We ran r2SCAN+rVV10 on a surface Al atom (bonded to 6 Ni and 2 Al, and to N of the adsorbate; 0.3 Å above the adsorbate-free surface's top heavy atom) beside intact adsorbed HNEt2 on clean (110)-oriented NiAl surface (adsorbed at a surface density of 1.08 × 10¹⁴ per cm²) and found that its min. Al-Ni bond distance is 2.50 Å, its maximum Al–Ni bond length is 2.74 Å, its shortest Al–Al bond is 2.87 Å, its longest Al–Al bond is 2.91 Å and its r(Al_surf–N_ads) is 2.11 Å.